Calculated properties

- monoclinic In3GaTeSeS2 (No. 6): HSE06 hybrid DFT theoretical band-gap energy 1.46 eV
- cubic LiCa2TcH6 (No. 225), Fe substitutional on Tc (Fe_{Tc}), 1 out of 4: HSE06 hybrid DFT theoretical HOMO-LUMO energy gap ΔEHL 1.641 eV, net spin magnetization integrated over the cell 1 μ_B, maximum site-projected spin moment 0.869 μ_B
- hexagonal BeZn2STe2 (No. 186): HSE06 hybrid DFT theoretical maximum gap around the Fermi energy 1.514 eV, theoretical HOMO-LUMO energy gap ΔEHL 1.514 eV
- monoclinic PbGeSe3 (No. 10): rev-vdW-DF2 volume per atom 25.2 A^3/atom
- RuRh3 (P63/mmc): DFT (PBEsol) ΔHf 0.04 eV/atom
- tetragonal TiV4Pt5 (No. 123), (110) surface plane, film 5.7 angstroms in thickness: SevenNet-l3i5 (machine-learned potential) surface energy γ 2.12 J m-2
- rhombohedral In2Ga2BAs5 (No. 160), (11-20) surface plane, film 6.0 angstroms in thickness: r2SCAN meta-GGA theoretical band-gap energy 0.40 eV
- orthorhombic Au4CuGa (No. 65), (010) surface plane, film 16.3 angstroms in thickness: vdW-DF-C09 near-Fermi-level density of states (DOS, window half-width ≈ 0.2 eV) 0.268 states/eV per atom